First-principles data

Within r2SCAN meta-GGA, the (02-21) surface of Fe3ZnC (space group R-3m) is found to have a work function of 5.1 eV.